Simulation summary

Within transition-state theory on HSE06-D3(BJ) on r2SCAN+rVV10 geometries, one Cl atom on freestanding graphene with a di-vacancy (remark: not checked against measurements; bonds of the sheet break open; rough, by a factor of ten or more; no tunnelling) is found to have a log10 of the rate constant in s⁻¹ for crossing the barrier through the sheet from the landing site at 25 °C of -9.8 and a log10 of the rate constant in s⁻¹ for crossing the barrier through the sheet from the landing site at 400 °C of 2.4.
Within PBEsol on HSE06 geometries, the complex formed by a F atom occupying an O lattice site and a F atom occupying an O lattice site in C-type Y2O3 (charge +1, spin 1/2, about C1 symmetry, nucleus: F with 4 Y at 2.28 to 2.49 Å, part of the defect, 2.32 Å from the atom with the most spin) (remark: this charge is never the stable one) is found to have a spin density integrated over the atom's Voronoi cell of 0.085 electrons.
the reaction CHCHCCH(O)CH2CH2CCH* + O* → CHCHCCH(O)CH2CH2CC* + OH* on Rh(100) was studied in RPBE//rev-vdW-DF2 (remark: not checked against measurements), where its ΔE of reaction with adsorbates at infinite separation equals -0.19 eV.
Pt on Ga's site in ZnInGaO4 [R3m] (ordered model, charge -1, Pt relaxed off the site, no free-carrier scattering, averaged over directions) was studied in HSE06 (partly with r2SCAN force constants) + T-matrix and Boltzmann transport (remark: the same calculation in r2SCAN missed its lab check on dopants that give free carriers; the defect's scattering is probably a little low; the real, disordered material conducts heat much less well), where its defect concentration for a 10% reduction in lattice thermal conductivity at room temperature equals 2e+19 per cm³ and its defect concentration for a 50% reduction in lattice thermal conductivity at room temperature equals 4.1e+20 per cm³.
Within r2SCAN, diffusion of Ta-site W via Ta vacancies in rock-salt TaC (path: the lowest for long-range travel) (remark: a rival form or path lies close; not checked against measurements) is found to have a minimum eigenvalue of ΔP_ij = P_ij(saddle) − ⟨P_ij(ground state)⟩, averaged over orientations, P being the elastic dipole tensor (positive for expansion) of 5.4 eV, an intermediate principal value of the saddle-point elastic dipole tensor relative to the orientation-averaged ground state (positive = expansive) of 11.5 eV and a max. principal value of the migration dipole tensor, transition state minus orientational average of the ground state (> 0 for expansion) of 35.6 eV.
the P21/c monoclinic phase of ZrO2 with Si dopants on 3.12% of cation sites and Ce co-dopants on 3.12% (cell and ions relaxed to zero stress, single Zr30SiCeO64 SQS cell) was studied in LDA (remark: not checked against measurements), where its shortest lattice parameter of the pseudocubic cell equals 5.117 Å, its intermediate pseudocubic lattice constant equals 5.150 Å and its longest pseudocubic lattice constant equals 5.293 Å.
Within DD-PBE0 on HSE06 geometries, the complex formed by a F atom occupying an O lattice site and a Ta atom occupying a Hf lattice site in ordered Hf0.5Zr0.5O2 [Pc] (polar orthorhombic phase, Hf and Zr in alternate (001) planes, charge -1, spin 1/2, on the O site with 2 Hf and 2 Zr at a mean 2.19 Å, about C1 symmetry, nucleus: Hf with 7 O at 2.09 to 2.29 Å, 3.32 Å from the atom with the most spin) (remark: this charge is never the stable one) is found to have a spin density integrated over the atom's Voronoi cell of 0.039 electrons.
An O atom (bonded to 3 In at 2.01 to 2.18 Å) in amorphous 2:1:1 indium-gallium-zinc oxide (no defects, quench #8) was studied in HSE06 on r2SCAN geometries (remark: such values missed their lab check; a learned potential made the glass), where its ¹⁷O NMR quadrupolar coupling parameter C_Q equals 4.65 MHz.